{"formula": "Sb(0001) on top of La2SiO5(100)", "xc": "r2SCAN+rVV10", "metal–substrate distance [angstrom]": 2.79}
{"formula": "Pd(111) on LiTaO3(11−20) (lithium niobate structure)", "xc": "r2SCAN+rVV10", "metal–substrate distance [angstrom]": 1.72}
{"formula": "Co(0001) on top of MoO2(010)", "xc": "r2SCAN+rVV10", "metal–substrate distance [angstrom]": 1.47}
{"formula": "Sr(111) on top of β-gallia-structured Ga2O3(100)", "xc": "r2SCAN+rVV10", "metal–substrate distance [angstrom]": 1.23}
{"formula": "TiAl(101) on GaN(10−10) (wurtzite structure)", "xc": "r2SCAN+rVV10", "metal–substrate distance [angstrom]": 2.05}
{"formula": "Rh(111) on Ta-ended Ta2N(0001) (ε-Fe2N structure)", "xc": "r2SCAN+rVV10", "metal–substrate distance [angstrom]": 2.19}
{"formula": "Pd(001) on top of Sr-terminated SrHfO3(101)", "xc": "r2SCAN+rVV10", "metal–substrate distance [angstrom]": 2.34}
{"formula": "Pd(001) on top of diamond-structured C(111)", "xc": "r2SCAN+rVV10", "metal–substrate distance [angstrom]": 1.87}